crystal  space group  case  functional  remark  γ_surf [J/m2]
Ta3Mo3N4(100)  Cm  -  r²SCAN  -  1.40
Co3RhSn3Ge3Te6  R-3  (10-11) surface, no spin  r²SCAN  -  0.74
Cr3Tc2C4(10-10)  P63/mmc  spin polarisation off  r²SCAN  -  3.32
La5AuTe4(001)  I4/m  -  r²SCAN  -  0.51
Zn2Sn2As3P  C2  (20-1) surface  r2SCAN+rVV10  may be polar  0.99
AuZn2(11-21)  P-62m  -  r²SCAN  -  0.82
WFeGe  F-43m  (110) surface, no spin  r²SCAN  -  2.94
CsCdSb(001)  P4/nmm  -  r²SCAN  -  0.08
Pb2Te7O16(31-1)  C2  -  r²SCAN  -  0.26
CeHf7O16(101)  P1  -  r²SCAN  may be polar  1.40
Mo3Sb5Te2  I4/mmm  (110) surface  r2SCAN+rVV10  may be polar  1.31
ordered MgTe0.5Se0.5(10-11)  P63/mmc  -  r2SCAN+rVV10  -  0.61